According to r2SCAN, Mo2CrAl3Ge3 [Fdd2, No. 43] has a modulus of rigidity (G) of 103 GPa and a tensile modulus of 251 GPa. According to r2SCAN+U, Ni3(PO4)2 [Cmce, No. 64] has an average voltage vs. Li down to 1.5 V of 2.77 V, a Li storage capacity down to 1.5 V of 439 mAh/g, a volume expansion on discharge to 1.5 V vs. Li metal of 47 % and a theoretical Ni redox share of the capacity, assuming full reduction of 100 %.